Computed values

C40 chromium disilicide, Re on the Cr site, 1 in 9
functional: r2SCAN
substitution energy: 0.46 eV

Si2GeSn [P3m1], Al substituting for Si (next to 1 Si and 3 Sn), 1 in 18
functional: r2SCAN
remark: doubtful: it includes the strain energy of another functional's geometry
substitution energy: 0.36 eV